Pb2TiNbO6 (space group P4/mmm), substitutional antimony on the lead site (Sb(Pb)), 1 of 8 replaced by r²SCAN+SOC -> substitution energy 1.8 eV
Y2CoAl (space group P4/mmm), substitutional zinc on the aluminum site (Zn(Al)), 1 of 8 replaced by r²SCAN -> substitution energy 0.2 eV
Ta4MoSi3C8 (space group P3m1), substitutional germanium on the carbon site (Ge(C)) (site 4 of 8), 1 of 24 replaced by r²SCAN -> substitution energy 0.6 eV
Ga4Al3As4Sb3 (space group P1), substitutional carbon on the arsenic site (C(As)) (site 3 of 4), 1 of 8 replaced by GGA-PBEsol (remark: doubtful) -> substitution energy 2.3 eV